Computed values

Q: What does r²SCAN give for iridium on the lanthanum site in hexagonal La2O3 (No. 164)?
A: The nearest-neighbour Ir–O distance, charge state -2 is 2.06 Å, the displacement of Ir from the lattice site in charge state -2 is 1.26 Å, the nearest-neighbour Ir–O distance, charge state -4 is 2.05 Å and the displacement of Ir from the lattice site in charge state -4 is 1.33 Å.

Q: What does r²SCAN give for iridium on the zinc site in ordered Mg0.5Zn0.5O (No. 26) (chemically ordered alloy) (remark: this charge state isn't settled)?
A: The nearest-neighbour Ir–O distance, charge state -1 is 1.96 Å and the displacement of Ir from the lattice site in charge state -1 is 0.66 Å.

Q: What does HSE give for Ir on Ge's site in alpha-quartz GeO2 (P3121) (remark: this charge state isn't settled)?
A: The nearest-neighbour Ir–O distance, charge state -1 is 1.95 Å, the displacement of Ir from the lattice site in charge state -1 is 0.12 Å, the nearest-neighbour Ir–O distance, charge state -3 is 1.87 Å and the displacement of Ir from the lattice site in charge state -3 is 0.68 Å.

Q: What does r²SCAN give for iridium on the niobium site in rhombohedral LiNbO3 (No. 161)?
A: The nearest-neighbour Ir–O distance, charge state -2 is 2.02 Å and the displacement of Ir from the lattice site in charge state -2 is 0.17 Å.

Q: What does HSE give for Ir on Ba's site in tetragonal BaTiO3 (P4mm) (remark: the perfect host is probably unstable at 0 K)?
A: The nearest-neighbour Ir–O distance, charge state -1 is 2.04 Å and the displacement of Ir from the lattice site in charge state -1 is 1.68 Å.